First-principles data

LaMgIr [Pnma]; r2SCAN; mean imaginary part of the interband dielectric function from 800 to 2500 nm 37
ThIrSi3 [I4mm]; r2SCAN; mean imaginary part of the interband dielectric function from 800 to 2500 nm 24
Pd12Ag3Al [P4/mmm]; r2SCAN; mean imaginary part of the interband dielectric function from 800 to 2500 nm 36
TiIrPtZn [I-4m2]; r2SCAN; mean imaginary part of the interband dielectric function from 800 to 2500 nm 13
ScHfPSe [R3m]; r2SCAN; mean imaginary part of the interband dielectric function from 800 to 2500 nm 36
Mg3Pd4Au [Pmmm]; r2SCAN; mean imaginary part of the interband dielectric function from 800 to 2500 nm 34
LaPd6Ge4 [P-6m2]; r2SCAN; mean imaginary part of the interband dielectric function from 800 to 2500 nm 39
Pd8Ga2Bi [C2/m]; r2SCAN; mean imaginary part of the interband dielectric function from 800 to 2500 nm 36
Sr2Au7Bi [P-4m2]; r2SCAN; mean imaginary part of the interband dielectric function from 800 to 2500 nm 38
MgHfIn2 [P4/mmm]; r2SCAN; mean imaginary part of the interband dielectric function from 800 to 2500 nm 19
Y3PtGa3Sn2 [P-62m]; r2SCAN; mean imaginary part of the interband dielectric function from 800 to 2500 nm 20
Pd6Au2Ga [P42/mnm]; r2SCAN; mean imaginary part of the interband dielectric function from 800 to 2500 nm 37
RbCuScSe3 [P21/m]; r2SCAN+rVV10; mean imaginary part of the interband dielectric function from 800 to 2500 nm 4.3
Ba5Ga3Al2Sn [P-6m2]; r2SCAN; mean imaginary part of the interband dielectric function from 800 to 2500 nm 20
Ca2CuGeSi2 [Fmmm]; r2SCAN; mean imaginary part of the interband dielectric function from 800 to 2500 nm 13
Zr3Cu3Al2 [P-62m]; r2SCAN; mean imaginary part of the interband dielectric function from 800 to 2500 nm 35
Y8GaGe5 [I-4]; r2SCAN; mean imaginary part of the interband dielectric function from 800 to 2500 nm 24
Pd7GeAs2 [I4/mmm]; r2SCAN; mean imaginary part of the interband dielectric function from 800 to 2500 nm 48
Sc2MgIr4In [P4/mmm]; r2SCAN; mean imaginary part of the interband dielectric function from 800 to 2500 nm 23
Zr2TaTe6 [C2/m]; r2SCAN+rVV10; mean imaginary part of the interband dielectric function from 800 to 2500 nm 16
Lu2Au [Pnma]; r2SCAN; mean imaginary part of the interband dielectric function from 800 to 2500 nm 28
La2AuZn4Ge3 [P-4m2]; r2SCAN; mean imaginary part of the interband dielectric function from 800 to 2500 nm 31
CaZnSn [P63mc]; r2SCAN; mean imaginary part of the interband dielectric function from 800 to 2500 nm 6.3
Sc6Ru5Si [Cmmm]; r2SCAN; mean imaginary part of the interband dielectric function from 800 to 2500 nm 37
Y2MnAuC [P4/mmm]; r2SCAN; mean imaginary part of the interband dielectric function from 800 to 2500 nm 23
Y3Mg3PtGe2 [P-62m]; r2SCAN; mean imaginary part of the interband dielectric function from 800 to 2500 nm 23
Zr6C2NS3 [C2/m]; r2SCAN; mean imaginary part of the interband dielectric function from 800 to 2500 nm 20
La6RhAg5 [Cmmm]; r2SCAN; mean imaginary part of the interband dielectric function from 800 to 2500 nm 26
Ag2SbBr6 [Pnnm]; r2SCAN+rVV10; mean imaginary part of the interband dielectric function from 800 to 2500 nm 4.5
La2PdAu3Ge4 [P4mm]; r2SCAN; mean imaginary part of the interband dielectric function from 800 to 2500 nm 27
Y2NbRh3 [R-3m]; r2SCAN; mean imaginary part of the interband dielectric function from 800 to 2500 nm 30
HfNbC2 [P4/mmm]; r2SCAN; mean imaginary part of the interband dielectric function from 800 to 2500 nm 9.5